Calculations on a surface Si atom (bonded to 3 Co and 3 Si, and to N of the adsorbate; 0.1 Å below the adsorbate-free surface's top heavy atom) beside intact adsorbed aniline on adsorbate-free CoSi2(111) cut to expose an intact Si-Co-Si sandwich layer (coverage 0.91 per nm²) with PBEsol ΔSCF on r²SCAN+rVV10 geometries (remark: its lab check passed, but had no case like this) yield a core-level Si 2p3/2 binding energy (from the Fermi level, calibrated to one measured line) of 99.66 eV and a core-level Si 2p3/2 binding-energy shift (relative to the substrate's own line) of 0.08 eV.
With r²SCAN ΔSCF on r²SCAN+rVV10 geometries, we obtain for a surface Si atom (bonded to 2 O and C, and to O of the adsorbate; 1.8 Å below the adsorbate-free surface's top heavy atom) beside reacted hexafluoroacetylacetone (enol) (turned into C6H5F6O2 (with CH3 from the slab, on Si)) on amorphous SiO2 surface at a coverage of 4.1 Si-CH3 groups per nm² (coverage 0.69 per nm²) (remark: its lab check passed, but had no case like this; one small patch, and a learned potential made the glass; other products may be lower) a core-level Si 2p3/2 binding energy (from the vacuum level of the adsorbate-free surface, calibrated to one measured line) of 107.50 eV, a core-level Si 2p3/2 binding-energy shift (relative to the substrate's own line) of -0.59 eV, an initial-state part of the Si 2p3/2 shift (relative to the substrate's own line) of -0.42 eV and a final-state (screening) part of the Si 2p3/2 shift (relative to the substrate's own line) of -0.17 eV.